According to rev-vdW-DF2, Al(Me-amd)(C2H5)2* dissociation into Al(Me-amd)(C2H5)* and C2H5* on Al/Ir-terminated IrAl(110) (Me-amd: N,N'-dimethylacetamidinate) (remark: this method puts whole depositions too far uphill) has a reaction energy (each species adsorbed separately) of -0.47 eV.